TaPt [P4/mmm], (101) surface, 13.8 Å film | r2SCAN+SOC | density of electronic states g(E) within roughly 0.2 eV on either side of the Fermi level 0.623 states/eV per atom
orthorhombic MgRb2HF3 [No. 71], (100) slab, slab thickness = 6.1 Å | HISS+SOC | calculated direct gap Eg,dir 5.009 eV
monoclinic BiInTe3 (bismuth indium telluride) [No. 11] | HSE06+D3 | calculated direct gap Eg,dir 0.879 eV
Ti2CAs [R-3m], (11-20) surface, 9.5 Å film | PBEsol | density of electronic states g(E) within roughly 0.2 eV on either side of the Fermi level 0.554 states/eV per atom